First-principles data

With r2SCAN, we obtain for Bi$_{3}$Pd in R$\bar{3}$m, #166 (spin polarisation off) a V/N of 29 Å^3/atom. Calculations on Be$_{8}$Mg$_{7}$TlS$_{16}$ in P$\bar{4}$, #81 with r2SCANh yield a magnetization M of 0.0 μB per atom. With r2SCAN+D4, we obtain for BiSbSe$_{3}$ in P2$_{1}$/c, #14 a magnetization M of 0.0 μB per atom. With HSE06, we obtain for Cu2InGaTe2Se2 in C2 a calculated minimum vertical gap between the valence and conduction bands of 0.98 eV and a calculated electronic band gap E$_{g}$ with SOC included of 0.81 eV. Calculations on Ga$_{2}$CuIr in Cmme, #67 with r2SCAN yield an enthalpy of formation of -0.4 eV atom⁻¹. With r2SCAN+rVV10, we obtain for AgNa$_{4}$Cl$_{6}$ in Cc, #9 a magnetization M of 0.0 μB per atom. With r2SCAN+rVV10, we obtain for GaZn$_{2}$Rh in Cmme, #67 an enthalpy of formation of -0.4 eV atom⁻¹. Calculations on bismuthinite (Bi2S3) in Pnma with r2SCAN yield an electronic part of the relative permittivity at the r²SCAN level of 11.86. In the lab, it shows an electronic permittivity of 10.9 (orthorhombic). Calculations on Ni$_{4}$GeO$_{6}$ in P$\bar{3}$m1, #164 with r2SCAN+U (remark: the magnetic order is undecided) yield a magnetization M of 0.2 μB per atom. Calculations on a Ni dopant on a Cu site (Ni$_{\mathrm{Cu}}$) in CuLi$_{3}$S$_{2}$ in P4$_{2}$/mcm, #132 with the study of a defect (r2SCAN, against HSE06's band edges) yield an E$_{f}$(defect) at E$_{F}$ = (E$_{V}$ + E$_{C}$)/2 for the most favorable chemical potentials of 1.08 eV. Calculations on Al$_{4}$La$_{3}$SrO$_{12}$ in P4/mmm, #123 with r2SCAN (remark: the magnetic order is undecided) yield a largest local moment of 0.19 μ_B, a μ$_{0M}$ of 0.05 T, an unsigned degree of spin polarisation at E$_{F}$ of 61 % and an E(lowest non-FM order) − E(FM) of 0.0 meV per magnetic atom. With r2SCAN, we obtain for Ir$_{2}$ScY in Fm$\bar{3}$m, #225 an enthalpy of formation of -0.9 eV atom⁻¹. Calculations on Hf$_{2}$KS$_{4}$ in P2$_{1}$/m, #11 with r2SCAN yield an enthalpy of formation of -1.8 eV atom⁻¹. Calculations on the (100) surface of TlPSeS2 in Immm with r2SCAN+rVV10 yield a surface energy σ of 0.2 J m⁻². With r2SCAN+rVV10, we obtain for Pb$_{3}$Rh$_{4}$La$_{2}$(0 2 1) in Cmce, #64 an electron work function of 3.3 eV. Calculations on Li$_{6}$NaCsSi$_{8}$O$_{20}$ in P$\bar{1}$, #2 with r2SCAN+rVV10 yield a modulus of rigidity of 31 GPa and a Young's modulus (Y) of 73 GPa.